Computed values

Crystal, System, Method, Remark, "Log10 of the rate constant in cm³ molecule⁻¹ s⁻¹ (100 °C, high-pressure limit)", "Log10 of the rate constant in cm³ molecule⁻¹ s⁻¹ (200 °C, high-pressure limit)", "Log10 of the rate constant in cm³ molecule⁻¹ s⁻¹ (300 °C, high-pressure limit)", "Log10 of the rate constant in cm³ molecule⁻¹ s⁻¹ (400 °C, high-pressure limit)"
gas-phase protolysis Rh(EtCp)(cod) + HI → Rh(cod)I + EtCpH, "EtCpH: 1-ethylcyclopentadiene, cod: 1,5-cyclooctadiene", transition-state theory with Eckart tunneling on r2SCAN-D4//ωB97X-D3(BJ), the same calculation in ωB97M-V missed its lab check on rates, -16.6, -16.0, -15.6, -15.3
the gas-phase protolysis NbCl5 + CH3SH → Nb(CH3S)Cl4 + HCl, -, transition-state theory with Eckart tunneling on PW6B95-D3(BJ)//ωB97X-D3(BJ), the same calculation in ωB97M-V missed its lab check on rates, -16.3, -15.9, -15.6, -15.3
oxidative addition reaction Pt(CH3)2(CO) + CH3CH2I → Pt(C2H5)(CH3)2I(CO) in the gas phase, -, transition-state theory with Eckart tunneling on PBE0-D3(BJ)//ωB97X-D3(BJ), the same calculation in ωB97M-V missed its lab check on rates; may be far slower at low pressure; backside and radical paths weren't searched, -19.9, -19.0, -18.3, -17.9
gas-phase abstraction Pt(MeCp)(CH3)3 + Br → Pt(cyclo[C(CH2)CHCHCHCH])(CH3)3 + HBr, -, transition-state theory with Eckart tunneling on PBE0-D3(BJ)//ωB97X-D3(BJ), not checked against measurements, -11.1, -11.3, -11.5, -11.6
the gas-phase protolysis Al(CH3)2Cl + H2O2 → Al(CH3)(OOH)Cl + CH4, -, transition-state theory with Eckart tunneling on r2SCAN-D4//ωB97X-D3(BJ), the same calculation in ωB97M-V missed its lab check on rates, -11.4, -12.0, -12.3, -12.5
gas-phase ligand exchange CrO2Cl2 + CH3CH(CH3)OH → CrO2(CH3CH(CH3)O)Cl + HCl, -, transition-state theory with Eckart tunneling on ωB97M-V//ωB97X-D3(BJ), this method missed its lab check on rates, -22.5, -21.0, -20.0, -19.3
the gas-phase ligand exchange W((CH3)3CN)2(N(CH3)2)2 + Si2H6 → WH((CH3)3CN)2(N(CH3)2) + CH3N(CH3)SiH2SiH3, -, transition-state theory with Eckart tunneling on PW6B95-D3(BJ)//ωB97X-D3(BJ), not checked against measurements, -21.3, -20.3, -19.6, -19.1
Nb(OH)2F3 + H2O → Nb(OH)3F2 + HF (gas-phase protonolysis), -, transition-state theory with Eckart tunneling on r2SCAN-D4//ωB97X-D3(BJ), the same calculation in ωB97M-V missed its lab check on rates; a lower saddle may exist, -15.2, -14.3, -14.0, -13.9
gas-phase abstraction from B(CH3)3 by NH2 to form B(CH2)(CH3)2 and NH3, -, transition-state theory with Eckart tunneling on PW6B95-D3(BJ)//ωB97X-D3(BJ), -, -14.7, -14.3, -14.0, -13.8
TiBr2I2 + HI → TiBrI3 + HBr (gas-phase protonolysis), -, transition-state theory with Eckart tunneling on PW6B95-D3(BJ)//ωB97X-D3(BJ), the same calculation in ωB97M-V missed its lab check on rates, -20.9, -19.2, -18.1, -17.3
gas-phase ligand-exchange reaction ScBr3 + SiF4 → ScBr2F + SiBrF3, -, transition-state theory with Eckart tunneling on PW6B95-D3(BJ)//ωB97X-D3(BJ), "not checked against measurements; part of the path wasn't followed, so the barrier may be higher", -15.8, -15.4, -15.2, -15.0
formation of BBr2SiBrF2 from BBr3 and SiF2 via gas-phase insertion, -, transition-state theory with Eckart tunneling on CCSD(T)//ωB97X-D3(BJ), "the same calculation in ωB97M-V missed its lab check on rates; may be far slower at low pressure; its basis overbinds saddles with such heavy atoms, so the barrier is probably too low", -16.1, -15.7, -15.4, -15.1